{"formula": "tetragonal Rb2HgPdCl6", "sg": "I4/mmm", "xc": "r²SCAN+rVV10", "electrons per atom (filled shells, Rb 4p)": 6.0, "band centre from the valence band top (filled shells, Rb 4p) [eV]": -10.21, "electrons per atom (filled shells, Hg 5d)": 9.9, "band centre from the valence band top (filled shells, Hg 5d) [eV]": -6.72, "electrons per atom (filled shells, Pd 4d)": 8.7, "band centre from the valence band top (filled shells, Pd 4d) [eV]": -2.13}